Task: estimate the HSE06 hybrid DFT result for Fe₂MnGeN in I4/mcm, no. 140 (remark: not the ground state).
Answer: magnetic moment 1.59 μB/atom